DFT results

compound, symmetry, functional, result
In15 Ru1 Sb16, "I-4m2, no. 119", r2SCAN+rVV10, mass density 5.76 g cm⁻³; signed distance to the hull of all other phases (positive above) 74 meV/atom; cohesive energy (E_coh) 2.98 eV/atom; N(E_F) 0.19 per eV per atom
Na3 Se4 Ta1, "P-421c, no. 114", r2SCAN+rVV10, mass density 4.62 g cm⁻³; signed distance to the hull of all other phases (positive above) 14 meV/atom; cohesive energy (E_coh) 3.96 eV/atom
Ag3 Cs6 Mn1 Ta2 Te12, "Fddd, no. 70", r2SCAN+rVV10, mass density 5.38 g cm⁻³; signed distance to the hull of all other phases (positive above) 59 meV/atom; cohesive energy (E_coh) 3.42 eV/atom
Hf3NiAl8, C2/m, DFT-r2SCAN, mass density 6.92 g cm⁻³; signed distance to the hull of all other phases (positive above) 57 meV/atom; cohesive energy (E_coh) 4.84 eV/atom; N(E_F) 0.30 per eV per atom
Bi6MoO9Cl6, Pc, r2SCAN+D4, mass density 7.18 g cm⁻³; signed distance to the hull of all other phases (positive above) 31 meV/atom
Zr2CoRu, Fm-3m, DFT-r2SCAN, mass density 8.35 g cm⁻³; signed distance to the hull of all other phases (positive above) 25 meV/atom; cohesive energy (E_coh) 6.09 eV/atom; N(E_F) 0.41 per eV per atom
Al2 C1 In2, "R-3m, no. 166", DFT-r2SCAN, mass density 5.94 g cm⁻³; signed distance to the hull of all other phases (positive above) 143 meV/atom; cohesive energy (E_coh) 3.88 eV/atom; N(E_F) 0.24 per eV per atom
O6 Pb2 Rh1 Ta1, "Fm-3m, no. 225", DFT-r2SCAN, mass density 10.32 g cm⁻³; signed distance to the hull of all other phases (positive above) 69 meV/atom; cohesive energy (E_coh) 5.42 eV/atom